Computed values

At the RPBE level, a (201)-oriented surface of Sc3TaN4 (space group Cmmm) shows a nitrogen adsorption energy calculated with the RPBE functional of 0.99 eV.
According to RPBE, the (100) surface of Ba5Sn3O (space group I4/mcm) (remark: relaxed again to a volume 8% larger than its try's) has a nitrogen adsorption energy calculated with the RPBE functional of 0.38 eV.
At the RPBE level, a (101)-oriented surface of Fe5Sn7 (space group I4mm) shows a nitrogen adsorption energy calculated with the RPBE functional of -0.04 eV.
According to RPBE, a (11-21)-oriented surface of VCoP (space group P-62m) has a nitrogen adsorption energy calculated with the RPBE functional of -1.38 eV.
According to RPBE, a (103)-oriented surface of SrCu2Si2 (space group I4/mmm) has a nitrogen adsorption energy calculated with the RPBE functional of -0.10 eV, a N2 adsorption energy (RPBE) of -0.11 eV and a relative adsorption energy Ead(N) − Ead(N2) at the RPBE level of 0.01 eV.
According to RPBE, a (11-20)-oriented surface of SrLaIn2As3 (space group P3m1) has a nitrogen adsorption energy calculated with the RPBE functional of 0.28 eV.
According to RPBE, a (001)-oriented surface of TiTa2WP4 (space group Pmm2) has a nitrogen adsorption energy calculated with the RPBE functional of -1.34 eV.
According to RPBE, the (111) surface of TaWB2 (space group Amm2) has a nitrogen adsorption energy calculated with the RPBE functional of -1.26 eV.
At the RPBE level, a (001)-oriented surface of Ta7WSi16 (space group P222) shows a nitrogen adsorption energy calculated with the RPBE functional of -1.35 eV.
According to RPBE, a (201)-oriented surface of Ba8Ga3 (space group C2/m) (remark: relaxed again to a volume 12% larger than its try's) has a nitrogen adsorption energy calculated with the RPBE functional of -1.15 eV.
According to RPBE, a (101)-oriented surface of HfCu6Ga6 (space group Immm) has a nitrogen adsorption energy calculated with the RPBE functional of -0.55 eV.
According to RPBE, the (0001) surface of Sc4TiGe3 (space group P-31m) has a nitrogen adsorption energy calculated with the RPBE functional of -2.22 eV.
At the RPBE level, a (210)-oriented surface of dimolybdenum phosphide (space group Pnma) shows a nitrogen adsorption energy calculated with the RPBE functional of -1.61 eV.
According to RPBE, a (100)-oriented surface of Be2Al3As3Te2 (space group Imm2) has a nitrogen adsorption energy calculated with the RPBE functional of 0.46 eV.
According to RPBE, the (101) surface of NdNiAl (space group Pnma) has a nitrogen adsorption energy calculated with the RPBE functional of -1.05 eV.
According to RPBE, a (100)-oriented surface of Sm2Sc2SnSiO (space group C2/m) has a nitrogen adsorption energy calculated with the RPBE functional of -0.96 eV.
According to RPBE, a (001)-oriented surface of RuRh (space group C2/m) has a nitrogen adsorption energy calculated with the RPBE functional of -0.12 eV, an oxygen adsorption energy calculated with the RPBE functional of 0.41 eV and a RPBE adsorption energy difference E_ads(N) − E_ads(O) of -0.54 eV.
According to RPBE, a (131)-oriented surface of ZrSn2 (space group Fddd) has a nitrogen adsorption energy calculated with the RPBE functional of -0.92 eV.
According to RPBE, the (11-20) surface of GaAl2Ge2As3 (space group R3m) has a nitrogen adsorption energy calculated with the RPBE functional of 0.79 eV.
According to RPBE, a (110)-oriented surface of BaCuGa (space group P213) has a nitrogen adsorption energy calculated with the RPBE functional of -0.06 eV, a N2 adsorption energy (RPBE) of -0.09 eV and a relative adsorption energy Ead(N) − Ead(N2) at the RPBE level of 0.03 eV.
At the RPBE level, a (010)-oriented surface of Y4RhSe3 (space group Cmmm) shows a nitrogen adsorption energy calculated with the RPBE functional of -0.93 eV.
At the RPBE level, a (11-21)-oriented surface of HfCoGa (space group P-62m) shows a nitrogen adsorption energy calculated with the RPBE functional of -1.23 eV.
At the RPBE level, a (10-11)-oriented surface of Fe8Ga (space group R-3) shows a nitrogen adsorption energy calculated with the RPBE functional of -0.87 eV.
At the RPBE level, a (001)-oriented surface of Th4MnFe3Si4 (space group P-42m) shows a nitrogen adsorption energy calculated with the RPBE functional of -0.79 eV.